First-principles data

triclinic Mo<sub>2</sub>Te<sub>8</sub>TiW (P1), neutral missing Te atom (v<sub>Te</sub>) (site 2 of 8), 24-atom host supercell | rev-vdW-DF2 | near-Fermi-level density of states (DOS, window half-width ≈ 0.4 eV): 0.229 states/eV per atom
Na2LiAu3 (P63/mmc), Mg substituting for Na, 1 in 12 | GGA-PBEsol | near-Fermi-level density of states (DOS, window half-width ≈ 0.4 eV): 0.261 states/eV per atom
tetragonal Al<sub>2</sub>CaZn<sub>2</sub> (P4/nmm), Sn dopant on a Zn site (Sn<sub>Zn</sub>) (5-fold site), x_Sn = 12.5% | GGA-PBEsol | near-Fermi-level density of states (DOS, window half-width ≈ 0.4 eV): 0.301 states/eV per atom
trigonal NbSe<sub>3</sub>TeW (P3m1) | HISS | near-Fermi-level density of states (DOS, window half-width ≈ 0.4 eV): 0.377 states/eV per atom